DFT results

HSE06 predicts that H_i in low-density a-InGaZnO$_{4}$ (ρ = 4.75 g/cm³) (168-atom sample no. 2) (remark: a learned potential made the glass; the activation energy is too high, to judge by measurements) has a long-range migration barrier from the deepest site (charge +1) of 1.77 eV.